Simulation summary

Within r²SCAN, MgCd₃S₃Se (No. 156) (P = 3 GPa) (remark: without LO-TO splitting) is found to have a highest phonon wavenumber at q = 0 (without LO–TO splitting) of 338 1/cm.
Within HSE, BaAuSn₃ (No. 107) is found to have a formation energy per atom of -0.5 eV/atom.
Within vdW-DF-cx, ordered InP₀.₅Sb₀.₅ (No. 8) is found to have a formation energy per atom of -0.1 eV/atom.
Within evGW0@r2SCAN, LiLa₂CuO₂S₂ (No. 115) (-0.8% equibiaxial strain in (100)) is found to have a calculated band-gap energy of 3.6 eV.
GaHI (No. 71) was studied in r²SCAN (remark: without LO-TO splitting), where its highest phonon wavenumber at q = 0 (without LO–TO splitting) equals 4391 1/cm.
Within PET-MAD-S 1.6+D3(BJ) (machine-learned potential), Sr₃Sc₂O₆ (No. 139) is found to have a volume of 15 A^3/atom.
Within LDA, NbMn₄Al (No. 216) (remark: doubtful) is found to have a volume of 12 A^3/atom.
Within HSE, PdSn2 (Fm-3m) is found to have a DOS near EF (about ±0.2 eV) of 0.300 states/eV per atom and a ⟨vF⟩ of 12.05 10⁵ m/s.
Within PBEsol+DMFT, Ti2Sn (I4/mmm) (+2.4% shear strain between [001] and [100]) is found to have a largest local d moment surviving at long times in the paramagnet of 0.187 μB, a maximum equal-time d-shell moment of 1.683 μB and a quasi-particle mass in units of the bare band mass of 1.231.
Within GGA-PBEsol, Hf₂TaMo₃ (No. 99) is found to have a density of 13.18 g/cm^3, an average distance from each atom to its closest neighbor of 2.746 Å, a unit cell dimension a of 3.221 Å, a cell parameter along the c axis of 10.03 Å and an average Hf-site bond length (14 nearest neighbors) of 3.038 Å.
Within optB88-vdW, Li₂CdGeS₂Se₂ (No. 5) (remark: doubtful) is found to have a hole effective mass (harmonic mean over directions) of 0.583 m_0.
Within r2SCAN+D3(BJ), AgGaSnO₄ (No. 82) is found to have a lowest optical phonon frequency at Γ (imaginary shown as negative) of 53.85 1/cm.
Within MS2, Rh₇Pt (No. 225) is found to have a calculated band-gap energy of 0.0 eV.
BaSrMgSb₂ (No. 36) was studied in GGA-PBEsol, where its volume equals 35 A^3/atom.
Within HSE, AgGeP (No. 160) is found to have a calculated band-gap energy of 1.4 eV.
Zn2SnSiAs4 (I-42m) (+1.6% biaxial strain in the (001) plane) was studied in GGA-PBEsol, where its volume equals 23 A^3/atom.
Within GGA-PBEsol, Ba2LaZrO6 (C2/m) (-2.4% uniaxial strain along [010], other dimensions held) is found to have a DOS near EF (about ±0.2 eV) of 0.894 states/eV per atom, an energy difference ΔE with respect to the unstrained lattice of 4.975 meV per atom and a uniaxial normal stress (compression negative) of -4.285 GPa.
Within r²SCAN, ZrPt₂Zn (No. 225) is found to have a DOS near EF (about ±0.2 eV) of 0.470 states/eV per atom, a ⟨vF⟩ of 7.328 10⁵ m/s, an isotropically averaged Drude plasma energy of 6.178 eV and a ρ0λ averaged over transport directions of 9.477 10⁻¹⁶ Ω m².
PbSi₄C (No. 44) (uniaxially strained by -3.6% along [010]) was studied in PET-OMat-S (machine-learned potential), where its lowest optical phonon frequency at Γ (imaginary shown as negative) equals 73.24 1/cm.
In₂BaCl₂Br₂ (No. 12) was studied in LDA (remark: doubtful: it includes the strain energy of another functional's geometry), where its formation energy per atom equals -1.5 eV/atom.
Cs₃TeO₃F₃ (No. 146) was studied in r²SCAN (remark: doubtful), where its hole effective mass (harmonic mean over directions) equals 7.480 m_0.
Te₄Sb₃AsBr₄ (No. 8) was studied in HSE06+D3(BJ) (remark: without LO-TO splitting), where its highest phonon wavenumber at q = 0 (without LO–TO splitting) equals 216 1/cm.
MgZnSn2As4 (Pc) was studied in GGA-PBEsol, where its lowest optical phonon frequency at Γ (imaginary shown as negative) equals 41.83 1/cm.
SrAcInO₄ (No. 107) was studied in r2SCAN+D4 (remark: doubtful: it includes the strain energy of another functional's geometry), where its formation energy per atom equals -2.8 eV/atom.
Zr₆NiGa₂ (No. 189) (P = 2 GPa) was studied in r²SCAN, where its calculated band-gap energy equals 0.0 eV.
In₅AlAs₂Sb₄ (No. 156) was studied in MACE-MPA-0 (machine-learned potential), where its formation energy per atom equals -0.2 eV/atom.
NaAu3SnTe4 (P-43m) was studied in WC (remark: doubtful), where its DOS near EF (about ±0.2 eV) equals 0.560 states/eV per atom.
Within GGA-PBEsol, ordered Zr₀.₅Ti₀.₅Ta₅ (No. 12) is found to have a bulk modulus of 183 GPa.
NS₂O (No. 2) (P = 4 GPa) was studied in HSE06+D3(BJ), where its volume equals 15 A^3/atom.
Within GGA-PBEsol, Ga3AlSbAs3 (P3m1) is found to have a volume of 24 A^3/atom.
Within GGA-PBEsol, SnHgS2 (R3m) is found to have a lowest optical phonon frequency at Γ (imaginary shown as negative) of 22.07 1/cm.
Within HISS+SOC, CaAg2GeS4 (I222) is found to have a volume of 22 A^3/atom.